Relaxed structures from a DFT study of interstitial H near the interface of amorphous Al2O3 on monolayer MoS2

They can include metastable forms and reference structures, such as a clean host or a free molecule. Learned potentials proposed many of the starting structures, and made any amorphous part.

A periodic cell (Al60H9Mo16O94S32, charge -1), relaxed in r2SCAN+rVV10:
211
Lattice="12.6898 0 0 0 10.9897 0 0 0 19.6064" pbc="T T T"
H 9.41 5.096 0.334
S 8.458 4.534 1.213
S 3.555 1.698 1.543
S 6.702 1.737 1.546
S 9.866 1.674 1.492
S 1.968 4.437 1.541
S 11.515 4.452 1.473
S 0.391 7.199 1.481
S 3.558 7.167 1.514
S 6.682 7.18 1.496
S 9.897 7.221 1.469
S 1.979 9.933 1.532
S 5.136 9.935 1.516
S 8.286 9.941 1.505
S 11.447 9.945 1.514
S 0.353 1.712 1.576
S 5.163 4.404 1.557
Mo 9.867 3.568 2.977
Mo 8.316 6.237 2.978
Mo 11.481 6.289 3.021
Mo 1.958 0.784 3.083
Mo 5.129 0.762 3.096
Mo 8.271 0.774 3.071
Mo 11.455 0.78 3.072
Mo 3.537 3.524 3.11
Mo 0.369 3.55 3.098
Mo 5.123 6.242 3.085
Mo 1.957 6.279 3.067
Mo 0.352 9.018 3.052
Mo 3.558 8.998 3.071
Mo 6.722 9.007 3.065
Mo 9.877 9.028 3.065
Mo 6.682 3.499 3.201
S 0.351 1.701 4.64
S 3.542 1.676 4.641
S 9.865 1.734 4.585
S 8.325 4.455 4.593
S 11.428 4.477 4.573
S 0.355 7.192 4.609
S 3.543 7.177 4.636
S 6.741 7.16 4.603
S 9.87 7.168 4.575
S 1.945 9.911 4.587
S 5.136 9.905 4.636
S 8.296 9.928 4.63
S 11.462 9.937 4.622
S 6.707 1.648 4.684
S 5.098 4.442 4.694
S 1.943 4.466 4.653
H 2.016 10.659 6.564
H 8.399 6.909 6.739
H 9.042 1.803 6.98
H 3.219 2.333 7.29
O 11.417 3.511 7.317
O 2.253 2.643 7.357
O 2.301 10.915 7.458
O 11.677 6.588 7.689
O 8.55 6.884 7.697
O 10.566 9.155 7.663
O 12.364 0.648 7.825
O 9.456 1.612 7.829
O 4.734 2.047 7.779
O 0.776 8.903 7.858
O 6.67 4.563 8.01
Al 11.232 2.018 8.118
O 3.881 4.8 8.098
Al 12.029 4.895 8.1
O 1.098 5.351 8.055
Al 1.351 1.322 8.225
Al 10.252 7.554 8.172
Al 12.019 9.879 8.209
Al 0.792 7.15 8.286
O 2.754 7.582 8.314
Al 5.274 3.614 8.388
O 4.573 9.898 8.43
Al 2.229 4.071 8.459
Al 2.541 9.384 8.457
Al 7.153 6.083 8.591
O 5.646 7.145 8.577
Al 5.183 0.617 8.679
Al 3.988 6.426 8.753
O 6.854 1.076 9.116
O 0.526 2.774 9.224
Al 8.574 1.407 9.381
Al 5.558 8.736 9.364
O 2.379 1.112 9.664
O 11.6 4.833 9.839
O 10.868 1.939 9.886
O 10.134 7.23 9.885
O 0.269 7.318 9.998
O 12.046 9.912 10
O 2.666 3.779 10.148
O 9.386 0.042 10.16
O 5.289 3.403 10.191
O 6.923 9.352 10.239
O 2.19 9.659 10.232
O 7.629 6.204 10.299
O 4.888 0.555 10.496
O 3.74 6.174 10.517
Al 1.66 2.409 10.645
O 8.05 2.577 10.623
Al 11.827 3.259 10.637
Al 11.559 6.402 10.734
Al 11.226 0.297 10.793
Al 6.232 1.934 10.849
Al 3.157 0.152 10.942
O 4.684 8.579 10.887
Al 0.604 8.857 10.897
Al 4.032 4.464 11.103
Al 8.264 10.105 11.089
Al 8.97 7.155 11.304
O 0.141 0.959 11.378
Al 3.454 7.568 11.63
Al 5.662 9.958 11.744
O 0.533 3.266 11.83
Al 6.872 5.619 11.771
O 9.207 8.841 11.842
O 7.089 0.185 11.994
Al 8.879 3.132 12.045
O 10.601 3.525 12.008
O 2.64 1.683 12.133
O 10.267 6.224 12.085
O 1.794 7.942 12.133
O 12.601 5.717 12.245
O 5.352 4.979 12.288
O 12.087 8.44 12.318
O 3.94 10.36 12.418
O 10.658 10.851 12.492
O 5.901 2.292 12.619
O 2.909 4.398 12.634
O 7.745 4.324 12.664
O 7.775 6.806 12.726
Al 0.772 1.565 12.898
Al 10.589 9.138 13.031
Al 1.038 4.45 13.089
Al 10.984 4.936 13.075
Al 0.492 7.185 13.13
O 8.852 1.82 13.193
O 6.245 9.032 13.182
O 4.047 7.146 13.311
Al 7.117 1.26 13.615
Al 3.239 2.72 13.614
Al 10.35 1.071 13.705
Al 6.118 3.83 13.688
O 1.441 0.051 13.763
Al 3.178 10.834 13.869
Al 3.425 5.61 14.01
O 12.031 1.571 14.078
O 1.511 2.872 14.132
Al 8.154 5.737 14.087
O 1.592 5.896 14.139
Al 4.952 8.406 14.167
O 12.218 4.36 14.303
O 9.677 4.798 14.297
O 4.368 3.899 14.488
O 9.493 8.667 14.461
O 3.773 1.305 14.654
O 12.123 7.162 14.665
O 6.915 2.631 14.817
O 6.601 5.266 14.789
Al 7.531 9.155 14.756
O 6.984 10.917 14.8
O 3.708 9.513 14.93
O 11.734 9.769 14.899
Al 0.302 10.95 15.088
O 9.805 0.452 15.211
Al 12.63 2.84 15.383
O 6.069 8.258 15.5
Al 0.093 5.652 15.664
O 8.511 6.579 15.7
O 3.688 5.898 15.799
Al 10.173 7.141 15.75
Al 9.948 4.356 16.028
Al 12.579 8.387 15.993
Al 10.071 9.816 16.022
O 1.203 9.618 16.129
O 0.545 1.296 16.248
O 10.842 2.829 16.229
Al 4.438 4.353 16.267
Al 4.119 1.445 16.408
O 11.045 5.681 16.395
O 8.286 9.636 16.427
O 0.714 4.125 16.48
Al 2.922 9.541 16.508
Al 7.106 0.032 16.648
Al 7.058 2.764 16.586
Al 7.133 5.521 16.576
O 1.001 7.007 16.621
Al 9.891 1.406 16.687
O 3.383 3.015 16.812
O 8.376 4.145 16.775
O 10.933 8.361 16.763
O 5.775 1.33 16.874
O 5.943 4.104 17.033
O 8.199 1.453 17.141
Al 2.682 6.635 17.105
O 3.042 0.213 17.196
Al 5.616 8.09 17.195
O 3.682 8.155 17.317
O 10.614 0.002 17.468
Al 2.005 3.828 17.627
Al 1.397 0.806 17.686
O 6.371 6.659 17.662
O 5.987 9.799 17.693
H 11.379 10.833 18.058
O 2.705 5.288 18.171
H 5.544 10.202 18.451
O 1.557 2.373 18.565
O 0.366 10.761 18.581
H 0.63 10.216 19.326
H 1.049 2.371 19.404

A periodic cell (Al60H9Mo16O94S32, charge -1), relaxed in r2SCAN+rVV10:
211
Lattice="12.6898 0 0 0 10.9897 0 0 0 19.6064" pbc="T T T"
H 10.343 5.14 0.317
S 11.303 4.592 1.185
S 9.893 1.727 1.476
S 3.538 1.753 1.526
S 6.699 1.752 1.485
S 5.102 4.496 1.498
S 8.25 4.506 1.456
S 0.395 7.241 1.46
S 3.545 7.227 1.498
S 6.691 7.253 1.487
S 9.848 7.279 1.456
S 1.973 9.99 1.524
S 5.13 9.993 1.498
S 8.289 9.995 1.486
S 11.445 9.997 1.507
S 0.346 1.817 1.616
S 1.901 4.465 1.557
Mo 11.447 6.307 2.949
Mo 8.291 0.84 3.034
Mo 6.702 3.583 3.046
Mo 9.889 3.619 2.962
Mo 8.285 6.332 3.019
Mo 0.345 9.057 3.035
Mo 1.96 0.829 3.087
Mo 5.132 0.832 3.061
Mo 11.469 0.82 3.079
Mo 3.546 3.584 3.087
Mo 1.965 6.315 3.06
Mo 5.128 6.322 3.06
Mo 3.561 9.056 3.057
Mo 6.717 9.079 3.053
Mo 9.872 9.082 3.052
Mo 0.404 3.579 3.228
S 3.558 1.736 4.624
S 6.723 1.754 4.609
S 9.875 1.788 4.571
S 5.146 4.494 4.628
S 8.322 4.496 4.57
S 11.428 4.54 4.561
S 0.339 7.218 4.571
S 3.545 7.236 4.62
S 6.725 7.241 4.607
S 9.898 7.221 4.564
S 1.941 9.943 4.577
S 5.135 9.988 4.617
S 8.301 10.005 4.61
S 11.466 9.969 4.617
S 0.366 1.704 4.683
S 2.003 4.532 4.681
H 2.004 10.646 6.57
H 8.396 6.897 6.755
H 9.036 1.815 6.997
H 3.213 2.314 7.302
O 11.411 3.496 7.32
O 2.247 2.626 7.365
O 2.291 10.899 7.464
O 11.672 6.568 7.705
O 8.548 6.863 7.712
O 10.558 9.134 7.678
O 12.352 0.629 7.839
O 9.452 1.599 7.838
O 4.733 2.036 7.787
O 0.766 8.884 7.869
O 6.672 4.546 8.014
Al 11.231 2.007 8.133
O 3.886 4.787 8.094
Al 12.025 4.873 8.116
O 1.094 5.333 8.064
Al 1.339 1.306 8.233
Al 10.249 7.533 8.192
Al 12.01 9.861 8.224
Al 0.783 7.131 8.297
O 2.751 7.567 8.32
Al 5.277 3.599 8.4
O 4.578 9.89 8.424
Al 2.237 4.061 8.454
Al 2.529 9.368 8.463
Al 7.149 6.064 8.608
O 5.647 7.131 8.575
Al 5.186 0.606 8.687
Al 3.989 6.413 8.756
O 6.855 1.066 9.126
O 0.505 2.75 9.234
Al 8.577 1.397 9.398
Al 5.559 8.726 9.356
O 2.364 1.097 9.671
O 10.846 1.924 9.898
O 11.595 4.811 9.857
O 10.124 7.204 9.903
O 0.26 7.298 10.01
O 12.035 9.893 10.016
O 2.664 3.76 10.141
O 9.379 0.022 10.174
O 5.292 3.396 10.203
O 6.92 9.337 10.241
O 2.18 9.643 10.236
O 7.612 6.179 10.319
O 4.878 0.548 10.499
O 3.741 6.153 10.517
O 8.044 2.56 10.643
Al 1.653 2.399 10.652
Al 11.818 3.234 10.656
Al 11.209 0.277 10.808
Al 11.555 6.38 10.753
Al 3.148 0.14 10.947
Al 6.227 1.917 10.869
O 4.678 8.567 10.871
Al 0.595 8.838 10.909
Al 4.024 4.442 11.111
Al 8.253 10.088 11.1
Al 8.956 7.127 11.321
O 0.112 0.95 11.395
Al 3.449 7.559 11.617
Al 5.651 9.937 11.747
O 0.53 3.253 11.84
Al 6.854 5.592 11.797
O 9.19 8.817 11.854
O 7.074 0.172 11.999
O 10.595 3.505 12.029
O 2.622 1.659 12.14
Al 8.87 3.116 12.067
O 10.262 6.205 12.105
O 1.79 7.928 12.133
O 5.329 4.96 12.323
O 12.599 5.699 12.265
O 12.083 8.415 12.336
O 3.929 10.333 12.41
O 10.645 10.821 12.51
O 5.881 2.278 12.639
O 2.91 4.357 12.63
O 7.732 4.302 12.682
O 7.765 6.784 12.743
Al 0.767 1.545 12.909
Al 10.575 9.104 13.033
Al 1.046 4.43 13.104
Al 10.982 4.916 13.093
Al 0.507 7.163 13.145
O 8.841 1.798 13.209
O 6.239 9.015 13.186
O 4.054 7.135 13.273
Al 7.103 1.244 13.628
Al 3.237 2.702 13.64
Al 10.341 1.048 13.719
Al 6.08 3.811 13.739
O 1.431 0.023 13.772
Al 3.169 10.798 13.864
Al 3.478 5.578 13.985
O 12.022 1.55 14.093
O 1.502 2.847 14.148
Al 8.147 5.709 14.1
O 1.621 5.863 14.145
Al 4.952 8.364 14.169
O 12.219 4.345 14.324
O 9.671 4.772 14.311
O 4.326 3.893 14.548
O 9.501 8.628 14.477
O 3.782 1.263 14.639
O 12.166 7.148 14.689
O 6.894 2.603 14.836
O 6.597 5.246 14.797
Al 7.528 9.135 14.761
O 6.986 10.895 14.809
O 3.704 9.477 14.927
O 11.728 9.753 14.941
Al 0.3 10.928 15.102
O 9.798 0.436 15.228
Al 12.613 2.817 15.395
O 6.074 8.238 15.504
Al 0.083 5.63 15.68
O 3.78 5.996 15.721
O 8.494 6.548 15.723
Al 10.14 7.131 15.788
Al 9.92 4.341 16.046
Al 12.579 8.363 16.017
Al 10.08 9.803 16.039
O 1.208 9.583 16.138
O 10.826 2.818 16.246
O 0.544 1.275 16.262
Al 4.127 1.403 16.386
Al 4.311 4.408 16.428
O 11.03 5.668 16.404
O 8.291 9.612 16.433
O 0.689 4.104 16.515
Al 2.927 9.52 16.508
Al 7.019 2.744 16.603
Al 7.091 5.489 16.581
Al 7.111 0.009 16.657
Al 9.876 1.393 16.703
O 1.016 6.959 16.667
O 3.338 2.918 16.79
O 8.343 4.12 16.789
O 10.932 8.338 16.789
O 5.771 1.293 16.89
O 5.89 4.082 17.037
Al 2.73 6.635 17.02
O 3.048 0.179 17.199
O 8.185 1.438 17.157
Al 5.62 8.073 17.197
O 3.688 8.15 17.336
O 10.601 10.98 17.491
Al 1.997 3.743 17.607
Al 1.407 0.775 17.693
O 6.347 6.633 17.677
O 6.002 9.775 17.706
O 2.966 5.149 17.913
H 11.379 10.829 18.066
H 5.521 10.194 18.431
O 1.546 2.335 18.593
O 0.359 10.736 18.579
H 0.616 10.182 19.318
H 1.008 2.33 19.418

A periodic cell (Al60H9Mo16O94S32, charge -1), relaxed in r2SCAN+rVV10:
211
Lattice="12.6898 0 0 0 10.9897 0 0 0 19.6064" pbc="T T T"
H 8.23 5.302 0.821
S 8.257 3.973 1.024
S 6.65 1.608 1.471
S 9.874 1.61 1.478
S 3.512 1.679 1.501
S 1.909 4.444 1.522
S 5.08 4.46 1.475
S 11.449 4.464 1.469
S 0.329 7.191 1.505
S 3.527 7.179 1.516
S 1.939 9.916 1.545
S 5.1 9.897 1.524
S 8.26 9.891 1.538
S 11.41 9.905 1.537
S 0.31 1.695 1.568
S 6.722 7.16 1.578
S 9.799 7.172 1.563
Mo 9.821 3.511 2.95
Mo 8.258 0.755 3.047
Mo 3.515 3.518 3.048
Mo 6.698 3.498 2.957
Mo 1.927 0.784 3.071
Mo 5.087 0.755 3.065
Mo 11.432 0.752 3.084
Mo 0.317 3.54 3.075
Mo 1.924 6.279 3.062
Mo 5.104 6.27 3.087
Mo 11.428 6.289 3.064
Mo 0.321 9.007 3.076
Mo 3.523 8.995 3.086
Mo 6.674 9.015 3.115
Mo 9.851 9.02 3.118
Mo 8.268 6.332 3.238
S 0.329 1.707 4.633
S 3.518 1.697 4.61
S 6.684 1.715 4.585
S 9.829 1.73 4.578
S 1.925 4.446 4.615
S 5.126 4.404 4.588
S 8.261 4.396 4.551
S 11.385 4.446 4.566
S 0.338 7.174 4.626
S 3.506 7.164 4.641
S 1.915 9.921 4.597
S 6.636 7.207 4.709
S 9.903 7.212 4.694
S 5.084 9.944 4.655
S 11.448 9.939 4.658
S 8.261 9.958 4.658
H 2.022 10.655 6.571
H 8.391 6.94 6.756
H 9.054 1.841 6.997
H 3.225 2.335 7.294
O 11.419 3.516 7.328
O 2.259 2.643 7.361
O 2.311 10.914 7.464
O 11.681 6.593 7.701
O 8.55 6.891 7.712
O 10.568 9.163 7.679
O 12.372 0.65 7.833
O 9.465 1.62 7.841
O 4.741 2.046 7.784
O 0.781 8.905 7.867
O 6.671 4.565 8.019
Al 11.244 2.023 8.132
O 3.882 4.797 8.105
Al 12.033 4.899 8.109
O 1.102 5.352 8.063
Al 1.361 1.321 8.23
Al 10.255 7.56 8.181
Al 12.025 9.882 8.219
Al 0.797 7.152 8.294
O 2.758 7.582 8.323
Al 5.276 3.613 8.396
O 4.579 9.897 8.441
Al 2.228 4.066 8.47
Al 2.548 9.384 8.466
Al 7.155 6.084 8.602
O 5.648 7.144 8.59
Al 5.187 0.617 8.687
Al 3.99 6.424 8.761
O 6.858 1.075 9.124
O 0.534 2.778 9.227
Al 8.577 1.407 9.388
Al 5.564 8.735 9.376
O 2.386 1.112 9.67
O 11.604 4.838 9.849
O 10.882 1.94 9.9
O 10.137 7.235 9.895
O 0.275 7.32 10.008
O 12.053 9.914 10.009
O 9.391 0.046 10.169
O 5.292 3.402 10.198
O 2.669 3.776 10.157
O 2.197 9.659 10.241
O 7.634 6.204 10.309
O 6.93 9.351 10.252
O 4.892 0.556 10.505
O 3.742 6.172 10.526
O 8.054 2.577 10.631
Al 11.829 3.268 10.648
Al 1.66 2.404 10.653
Al 11.563 6.409 10.743
Al 11.235 0.299 10.803
Al 6.235 1.934 10.857
O 4.691 8.577 10.9
Al 0.61 8.86 10.906
Al 3.163 0.152 10.951
Al 4.034 4.462 11.111
Al 8.272 10.107 11.1
Al 8.973 7.159 11.315
O 0.157 0.955 11.385
Al 3.459 7.566 11.639
O 0.535 3.265 11.838
Al 6.875 5.619 11.78
Al 5.668 9.956 11.756
O 9.213 8.844 11.857
O 7.094 0.184 12.006
O 10.603 3.53 12.018
O 2.645 1.683 12.142
Al 8.881 3.133 12.053
O 10.272 6.228 12.095
O 1.8 7.943 12.142
O 5.354 4.978 12.296
O 12.606 5.718 12.253
O 12.093 8.44 12.325
O 3.947 10.361 12.428
O 10.666 10.854 12.5
O 5.904 2.292 12.628
O 2.913 4.396 12.643
O 7.748 4.325 12.674
O 7.778 6.807 12.736
Al 0.778 1.564 12.907
Al 10.6 9.142 13.047
Al 1.042 4.45 13.097
Al 10.987 4.94 13.084
Al 0.498 7.185 13.137
O 8.854 1.822 13.203
O 6.248 9.03 13.196
O 4.051 7.144 13.32
Al 7.119 1.26 13.625
Al 3.243 2.719 13.623
Al 10.353 1.073 13.713
Al 6.12 3.829 13.697
O 1.445 0.05 13.774
Al 3.182 10.834 13.879
Al 3.429 5.607 14.019
O 12.034 1.571 14.085
O 1.514 2.871 14.141
Al 8.155 5.738 14.096
O 1.597 5.893 14.148
Al 4.953 8.403 14.179
O 12.221 4.361 14.31
O 9.679 4.803 14.306
O 4.369 3.898 14.5
O 9.498 8.662 14.474
O 3.776 1.304 14.664
O 12.132 7.164 14.671
O 6.914 2.63 14.827
O 6.6 5.267 14.797
Al 7.53 9.154 14.765
O 6.985 10.917 14.81
O 3.709 9.511 14.94
O 11.736 9.767 14.897
Al 0.301 10.95 15.093
O 9.809 0.452 15.219
Al 12.631 2.84 15.39
O 6.07 8.255 15.513
Al 0.095 5.653 15.671
O 8.508 6.58 15.71
O 3.692 5.898 15.808
Al 10.168 7.145 15.759
Al 9.95 4.358 16.036
Al 12.581 8.385 15.999
Al 10.071 9.817 16.031
O 1.201 9.62 16.14
O 10.843 2.831 16.234
O 0.544 1.295 16.255
Al 4.436 4.352 16.28
Al 4.119 1.443 16.418
O 11.046 5.685 16.399
O 8.287 9.636 16.435
O 0.714 4.126 16.487
Al 2.921 9.539 16.517
Al 7.06 2.765 16.596
Al 7.133 5.522 16.582
O 1.005 7.006 16.631
Al 7.106 0.032 16.658
Al 9.892 1.408 16.695
O 3.382 3.012 16.824
O 8.375 4.146 16.777
O 10.937 8.364 16.769
O 5.775 1.33 16.886
O 5.943 4.104 17.044
O 8.2 1.452 17.147
Al 2.685 6.634 17.114
O 3.041 0.211 17.206
Al 5.618 8.089 17.208
O 3.683 8.155 17.327
O 10.615 0.002 17.475
Al 2.003 3.826 17.635
Al 1.393 0.802 17.693
O 6.375 6.657 17.676
O 5.988 9.799 17.703
H 11.377 10.832 18.067
O 2.713 5.284 18.177
H 5.536 10.205 18.453
O 1.548 2.371 18.571
O 0.36 10.762 18.593
H 0.625 10.206 19.33
H 1.022 2.371 19.398

A periodic cell (Al60H9Mo16O94S32, charge -1), relaxed in r2SCAN+rVV10:
211
Lattice="12.6898 0 0 0 10.9897 0 0 0 19.6064" pbc="T T T"
H 7.365 6.845 0.736
S 6.256 7.536 1.043
S 3.481 1.826 1.503
S 6.661 1.82 1.499
S 9.825 1.811 1.525
S 5.083 4.533 1.472
S 1.865 4.555 1.529
S 11.407 4.559 1.545
S 0.279 7.308 1.503
S 3.405 7.303 1.459
S 8.263 10.043 1.478
S 11.373 10.042 1.538
S 1.89 10.059 1.525
S 5.03 10.111 1.46
S 0.276 1.829 1.583
S 8.247 4.598 1.555
S 9.774 7.274 1.563
Mo 5.062 6.412 2.952
Mo 3.487 9.129 3.027
Mo 6.625 9.123 2.959
Mo 1.902 0.91 3.071
Mo 5.065 0.904 3.051
Mo 8.224 0.874 3.052
Mo 11.4 0.878 3.096
Mo 6.672 3.637 3.073
Mo 9.826 3.633 3.101
Mo 0.304 3.658 3.116
Mo 3.485 3.658 3.053
Mo 1.879 6.399 3.059
Mo 11.416 6.396 3.091
Mo 0.287 9.132 3.068
Mo 9.818 9.114 3.093
Mo 8.291 6.342 3.225
S 6.621 7.314 4.547
S 3.501 1.823 4.605
S 6.648 1.796 4.619
S 9.803 1.783 4.629
S 1.919 4.579 4.636
S 5.076 4.593 4.584
S 11.409 4.579 4.643
S 0.323 7.311 4.638
S 3.513 7.298 4.578
S 1.903 10.036 4.573
S 5.083 10.032 4.577
S 8.194 10.023 4.596
S 11.404 10.04 4.645
S 0.312 1.805 4.651
S 8.243 4.493 4.695
S 9.871 7.317 4.69
H 2.052 10.624 6.572
H 8.424 6.869 6.748
H 9.075 1.78 6.999
H 3.234 2.295 7.298
O 11.428 3.471 7.33
O 2.268 2.603 7.366
O 2.329 10.873 7.472
O 11.693 6.551 7.699
O 8.563 6.842 7.707
O 10.584 9.12 7.678
O 12.387 0.607 7.834
O 9.481 1.571 7.848
O 4.749 2.002 7.787
O 0.796 8.864 7.869
O 6.68 4.52 8.018
Al 11.259 1.979 8.138
O 3.893 4.754 8.109
Al 12.043 4.857 8.109
O 1.112 5.31 8.066
Al 1.374 1.278 8.234
Al 10.267 7.518 8.181
Al 12.04 9.839 8.22
Al 0.81 7.11 8.297
O 2.77 7.538 8.326
Al 5.286 3.569 8.398
O 4.591 9.851 8.445
Al 2.239 4.026 8.473
Al 2.562 9.341 8.469
Al 7.167 6.038 8.6
O 5.66 7.1 8.593
Al 5.197 0.572 8.688
Al 4.003 6.381 8.765
O 6.869 1.028 9.123
O 0.542 2.734 9.23
Al 8.587 1.359 9.39
Al 5.576 8.691 9.38
O 2.397 1.07 9.675
O 11.615 4.795 9.849
O 10.894 1.895 9.906
O 10.149 7.191 9.894
O 0.286 7.278 10.009
O 12.065 9.871 10.011
O 9.403 0.001 10.173
O 5.302 3.359 10.2
O 2.677 3.734 10.161
O 2.211 9.616 10.244
O 7.647 6.157 10.307
O 6.943 9.303 10.256
O 4.903 0.515 10.506
O 3.753 6.13 10.529
O 8.063 2.53 10.632
Al 11.84 3.226 10.65
Al 1.67 2.361 10.657
Al 11.575 6.366 10.744
Al 11.248 0.255 10.806
Al 6.243 1.89 10.858
O 4.705 8.531 10.906
Al 0.623 8.818 10.909
Al 3.176 0.111 10.956
Al 4.044 4.42 11.114
Al 8.283 10.062 11.103
Al 8.984 7.113 11.313
O 0.17 0.909 11.39
Al 3.471 7.522 11.644
O 0.545 3.221 11.84
Al 6.886 5.573 11.778
Al 5.681 9.906 11.766
O 9.224 8.797 11.856
O 7.105 0.134 12.012
O 10.613 3.487 12.016
O 2.657 1.64 12.145
Al 8.892 3.087 12.053
O 10.284 6.186 12.095
O 1.812 7.9 12.145
O 5.366 4.934 12.297
O 12.617 5.676 12.254
O 12.105 8.398 12.328
O 3.961 10.319 12.432
O 10.678 10.807 12.503
O 5.916 2.247 12.628
O 2.923 4.354 12.646
O 7.759 4.28 12.672
O 7.789 6.762 12.732
Al 0.79 1.518 12.911
Al 10.606 9.094 13.043
Al 1.052 4.406 13.098
Al 10.998 4.896 13.083
Al 0.508 7.143 13.14
O 8.866 1.776 13.202
O 6.259 8.981 13.207
O 4.062 7.1 13.327
Al 7.131 1.214 13.627
Al 3.254 2.675 13.627
Al 10.365 1.028 13.714
Al 6.132 3.785 13.696
O 1.458 0.005 13.777
Al 3.196 10.788 13.884
Al 3.438 5.564 14.023
O 12.045 1.528 14.085
O 1.525 2.828 14.142
Al 8.169 5.694 14.092
O 1.606 5.851 14.151
Al 4.965 8.355 14.193
O 12.232 4.318 14.31
O 9.691 4.755 14.303
O 4.382 3.854 14.5
O 9.511 8.622 14.475
O 3.786 1.26 14.669
O 12.142 7.123 14.675
O 6.927 2.586 14.825
O 6.615 5.223 14.795
Al 7.54 9.109 14.775
O 6.994 10.873 14.815
O 3.721 9.468 14.947
O 11.75 9.727 14.913
Al 0.319 10.906 15.1
O 9.816 0.409 15.219
Al 12.642 2.798 15.39
O 6.08 8.212 15.529
Al 0.108 5.612 15.671
O 8.525 6.536 15.705
O 3.703 5.854 15.811
Al 10.186 7.102 15.758
Al 9.963 4.314 16.034
Al 12.593 8.345 16.007
Al 10.084 9.775 16.036
O 10.856 2.786 16.234
O 1.217 9.577 16.15
O 0.56 1.257 16.253
Al 4.45 4.308 16.279
Al 4.13 1.399 16.423
O 11.059 5.641 16.398
O 8.299 9.593 16.44
O 0.727 4.084 16.487
Al 2.937 9.497 16.527
Al 7.07 2.721 16.594
Al 7.153 5.475 16.578
O 1.017 6.963 16.634
Al 9.901 1.365 16.694
Al 7.117 10.979 16.663
O 3.395 2.97 16.825
O 8.39 4.098 16.774
O 10.947 8.319 16.774
O 5.787 1.29 16.887
O 5.957 4.064 17.043
Al 2.697 6.592 17.117
O 3.05 0.171 17.216
O 8.21 1.411 17.151
Al 5.635 8.046 17.23
O 3.698 8.109 17.333
O 10.617 10.952 17.48
Al 2.017 3.785 17.633
Al 1.403 0.767 17.696
O 6.41 6.614 17.678
O 6.001 9.761 17.708
H 11.396 10.803 18.056
O 2.726 5.242 18.18
H 5.569 10.154 18.478
O 1.557 2.335 18.574
O 0.338 10.745 18.581
H 0.583 10.185 19.321
H 1.015 2.347 19.392
